Crystal  Case  Method  Remark  ΔE vs. Pca2_1 [meV per formula unit]
P42/nmc-phase ZrO2 with 6.25% Ge cation substitution and uncompensated vacancies on 1.56% of the O sites  cell and ions relaxed to zero stress, single Zr30Ge2O63 SQS cell  GGA-PBEsol  the same calculation in r2SCAN+rVV10 missed its lab check  -13.6